crystal & functional & remark & result \\
\hline
film of orthorhombic NiB (010) on cubic BaS (100) & r2SCAN+rVV10 & this method failed a lab check: work of separation & work per unit area to separate the interface into two free surfaces 0.668 J/m² \\
film of tetragonal Sn (110) on trigonal AlPO$_{4}$ (0001) & r2SCAN+rVV10 & this method failed a lab check: work of separation & work per unit area to separate the interface into two free surfaces 0.694 J/m² \\
film of tetragonal TiAlN$_{2}$ (001) [rock salt (100)] on monoclinic As$_{2}$Se$_{3}$ (010), coincidence cell 2 & r2SCAN+rVV10 & this method failed a lab check: work of separation & work per unit area to separate the interface into two free surfaces 1.30 J/m² \\
film of cubic LiCl (100) on cubic BaZrO$_{3}$ (100) & r2SCAN+rVV10 & - & work per unit area to separate the interface into two free surfaces 0.753 J/m²; shortest interfacial contact distance 1.86 angstrom; interface dipole potential step ΔV 2.81 eV \\
film of cubic LaS (100) on rhombohedral CaCN$_{2}$ (01$\bar{1}$2) & r2SCAN+rVV10 & this method failed a lab check: work of separation & work per unit area to separate the interface into two free surfaces 0.579 J/m² \\
film of cubic Au (100) on tetragonal Ba$_{2}$SnO$_{4}$ (001) & r2SCAN+rVV10 & this method failed a lab check: work of separation & work per unit area to separate the interface into two free surfaces 0.750 J/m² \\
film of cubic Co (100) on cubic SrN$_{2}$O$_{6}$ (100), coincidence cell 2 & r2SCAN+rVV10 & this method failed a lab check: work of separation & work per unit area to separate the interface into two free surfaces 0.992 J/m² \\
film of hexagonal Ti (10$\bar{1}$0) on orthorhombic BeSiN$_{2}$ (100) & r2SCAN+rVV10 & this method failed a lab check: work of separation & work per unit area to separate the interface into two free surfaces 4.07 J/m² \\